Calculations on the reactant complex of the gas-phase protolysis NbF4I + HI → NbF3I2 + HF (singlet) with PW6B95-D3(BJ)//ωB97X-D3(BJ) (remark: not checked against measurements) yield a ΔH(298 K) relative to separated reactants of -19.2 kJ mol⁻¹. With DFT-LDA, we obtain for monoclinic (P21/c) Hf0.5Zr0.5O2 with Al on 3.12% of the cation sites, Gd on 3.12% of the cation sites and compensating vacancies on 1.56% of the O sites (stress-free, one quasi-random Hf15Zr15AlGdO63 cell) (remark: not checked against measurements) a total energy difference with respect to the polar Pca2_1 polymorph of -42.0 meV per formula unit. With DD-RSH-CAM, we obtain for K at the Ti position in rutile titanium(IV) oxide a (+/-) defect level below the bottom of the conduction band of 3.19 eV. Calculations on the point defect Cr<sub>La</sub> in hexagonal La<sub>2</sub>O<sub>3</sub> (charge -1, spin 2, about C1 symmetry, nucleus: O with 1 Cr at 2.05 Å and 3 La at 2.36 to 2.38 Å, 2.05 Å from the atom with the most spin) with HSE06 hybrid DFT yield a smallest-magnitude principal value of the ¹⁷O hyperfine tensor of -0.15 MHz, an intermediate-magnitude principal value of the ¹⁷O hyperfine tensor of 1.02 MHz, a largest-magnitude principal value of the ¹⁷O hyperfine tensor of 3.22 MHz and a core-polarization contribution to the ¹⁷O isotropic hyperfine coupling constant of 0.05 MHz. With B3LYP-D4/C-PCM with no outer waters, we obtain for Co(C<sub>6</sub>H<sub>5</sub>N<sub>3</sub>)<sub>2</sub>(H<sub>2</sub>O)<sub>4</sub>²⁺ (aq) (octahedral, quartet, ligand bound by 2 ring N, protonated at ring N ×2; ligand, in any protonation state: benzotriazole) a highest harmonic vibrational frequency of 3829 1/cm. With r2SCAN meta-GGA, we obtain for an O atom (bonded to 1 In and 2 Ga; 2.79 Å from the defect) at an O vacancy with one H 2.6 Å away (charge -1; as H on metal; the missing O was bonded to 1 In, 1 Ga and 2 Zn; the metals nearest to the vacant site are Ga at 1.6 Å, In at 1.7 Å, Zn at 2.2 Å, Zn at 2.3 Å and Zn at 3.6 Å) in In-Ga-Zn oxide (amorphous, 2:1:1 metal atomic ratio) (remark: such values missed their lab check; a learned potential made the glass; metals trap two of the electrons, and in HSE06 such forms are almost never as stable as charge +1) a ¹⁷O quadrupolar coupling constant C_Q of 3.91 MHz and a η (EFG) of 0.87. With HSE06 ΔSCF, we obtain for an O atom (bonded to 3 Hf at 2.06 to 2.12 Å; 2.8 Å from the defect's centre; 2.4 Å into the amorphous HfO2 from the SiO2/HfO2 interface nearest the channel's upper face) at an O vacancy (charge +2; 2.9 Å into the amorphous HfO2 from the SiO2/HfO2 interface nearest the channel's upper face) in a stack of HfO<sub>2</sub>/SiO<sub>2</sub>/Si(110) (remark: atoms' shifts narrowly missed their lab check; one small model of the interface; atoms move off their sites; the defect has rebonded away from its first site; includes this model's interface dipole) an O 1s XPS chemical shift from the mean line inside the amorphous SiO<sub>2</sub> on the top face of the channel in the defect-free stack of -0.85 eV. With DFT-LDA, we obtain for monoclinic (P21/c) HfO2 with La on 3.12% of the cation sites and H on 1.56% of the anion sites (stress-free, one quasi-random Hf31LaO63H cell) (remark: not checked against measurements) a mean electronic dielectric constant of 5.00.